First-principles data

| compound | symmetry | case | method | remark | result |
|---|---|---|---|---|---|
| As–W pair (neutral atoms, isolated) | - | lowest state found, impact parameter b = 0, vs. Ecm | scalar-relativistic MP2 | not checked against measurements; lacks spin-orbit coupling, which matters here | distance of closest approach (at 1 eV) 1.771 Å; distance of closest approach (at 3 eV) 1.710 Å; distance of closest approach (at 10 eV) 1.582 Å; distance of closest approach (at 30 eV) 1.396 Å |
| SiO2 | - | knocked-on oxygen atom, low-quartz structure, struck atom bound to 2 Si, 0 K box of 180 atoms, launched ca. 3° off the [000-1] direction and 45° off a direct hit on a bonded atom, Si lying 1.1 Å ahead at a lateral offset of 1.2 Å | r2SCAN molecular dynamics | this method missed its lab check in oxides | threshold displacement energy (for any lasting damage) 19.7 eV; threshold displacement energy (for a Frenkel pair, not necessarily of the struck atom) 19.7 eV |
| one Ti atom on free-standing monolayer 1T-ZrS2 with one S vacancy in the upper face | - | where it lands from below | r2SCAN+rVV10 | - | Bader charge of Ti 1.08 e; Hirshfeld moment of Ti 0.00 μB; net spin moment 0 μB; shortest Ti-S distance 2.31 Å; shortest Ti-Zr distance 2.97 Å |
| aqueous-phase scission of the Si-O linkage by F⁻ in the Si(CH3)2(OH)-OH cluster representing a low-κ organosilicate dielectric | - | 3 extra explicit H2O, [etchant] = 1 M, associative pathway | r2SCAN-D4/SMD//B3LYP-D4 | this method missed its lab check | Gibbs energy barrier at 25 °C (largest rise from the reactants or any minimum reached first) 86.4 kJ/mol; log10 of the Eyring rate per bond in s⁻¹ (25 °C, 1 mol/L of etchant) -2.3 |
| H-terminated Si(111) | - | reaction BCl3(g) + H* → BCl2* + HCl(g) (exchange with a surface group; the two bonds swap partners) at a surface Si atom, calculated in a cell of 1.15 square nanometers | transition-state theory on HSE06-D3(BJ)//r2SCAN+rVV10 with a CCSD(T) cluster correction | not checked against measurements | log10 of the rate constant of crossing the barrier in s⁻¹ (from the adsorbed state, 800 °C) 3.9 |
| the reaction 3 MoO2F2(g) + 2 CH3CH2I(g) → Mo(s) + 2 MoOF3(g) + 4 CO(g) + 5 H2(g) + 2 I(g) | - | - | RPBE//rev-vdW-DF2 | this method missed its lab check, putting depositions too far uphill | electronic reaction energy 11.67 eV; reaction free energy with each gas at 1 bar (200 °C) 5.44 eV; reaction free energy with each gas at 1 bar (300 °C) 4.36 eV; reaction free energy with each gas at 1 bar (400 °C) 3.29 eV |
| bare Ru(0001) | - | reaction HfCp(NMe2)3 → C11H22HfN3* + H* (by C-H scission; HfCp(NMe2)3 = (cyclopentadienyl)tris(dimethylamido)hafnium), 1.01 nm² cell | rev-vdW-DF2//r2SCAN+rVV10 | r2SCAN+rVV10 missed its lab check on barriers; crowded by its periodic images | activation barrier (from the adsorbed state) 0.38 eV; transition-state energy (relative to the separated reactants) -2.33 eV |
| S–Tl pair (neutral atoms, isolated) | - | vs. Ecm, classical scattering on the repulsive part of V(r), lowest state found | scalar-relativistic Hartree-Fock | not checked against measurements | momentum-transfer cross section (at 100 eV) 4.41 Å²; momentum-transfer cross section (at 300 eV) 2.71 Å²; momentum-transfer cross section (at 1000 eV) 1.47 Å²; momentum-transfer cross section (at 3000 eV) 0.745 Å² |
| amorphous Si3N4 surface with 4.3 NH2 nm⁻² and 4.3 NH nm⁻² | - | reaction Ru(tmm)(CO)3 → Ru(tmm)(CO)2* + CO (Ru(tmm)(CO)3 = tricarbonyl(trimethylenemethane)ruthenium) at a full inhibitor layer of hexafluoroacetylacetone (enol) (bound by Hhfac + NH2* → C5HO2F6* + NH3; 1.7 per nm²), less one molecule per cell,, 1.16 nm² slab cell, gas phase at 10 Pa | transition-state theory on optB88-vdW//r2SCAN+rVV10 | not checked against measurements; an unconfirmed saddle; its edge-sharing tetrahedra may be unusually reactive; one patch of a glass that a learned potential made; the slab has a lower form; with estimated vibrations | Arrhenius activation energy of the reaction from the adsorbed state (250 °C) 1.80 eV; log10 of the rate constant of the reaction from the adsorbed state in s⁻¹ (250 °C) -3.8; log10 of the reverse rate constant in s⁻¹ (250 °C) 6.9; log10 of the reaction probability per collision (250 °C) -13.4 |
| free-standing (-111) slab of monoclinic (P21/c) HfO2 with 6 cation layers | - | bare, doped with 1 Zr for Hf per 44 Å² cell, dopants in the outermost cation layer | one-shot HSE06 on r2SCAN+rVV10 orbitals and geometries | not checked against measurements; the k-mesh can miss a band edge | ionisation energy (face near the dopants) 7.56 eV; ionisation energy (far face) 7.60 eV; electron affinity (face near the dopants) 2.15 eV; electron affinity (far face) 2.20 eV; calculated band gap (counting any surface states) 5.4 eV |
| Ni3Sn | Pmmn, no. 59 | structure optimized with r2SCAN, axes chosen so that b > c > a | r2SCAN with spin–orbit coupling | - | ballistic conductance per area (across the (111) plane) 0.744 ×10¹⁵ S/m² |
| one P atom filling a single Ir vacancy 4.4 Å beneath the Al/Ir-terminated (110) facet of IrAl | - | - | RPBE on rescaled rev-vdW-DF2 geometries | the same calculation in rev-vdW-DF2 missed its lab check on pure metals | substitution energy (P taken from gaseous PH3 minus 3/2 H2, Ir returned to solid Ir) 3.32 eV |